DFT results

Formula & Case & Method & Remark & ¹⁷O quadrupolar coupling constant C_Q [MHz] \\
\hline
amorphous InGaZnO4 of low density (5.24 g/cm³) & O atom (bonded to 1 Ga and 2 Zn; 3.43 Å from the defect) at an O vacancy (charge 0; the missing O was bonded to 1 In and 3 Zn; nearest metals Zn at 1.8 Å, In at 1.9 Å, Zn at 2.3 Å and Zn at 2.7 Å) & LAK on r2SCAN geometries & such values missed their lab check; a learned potential made the glass & 4.60 \\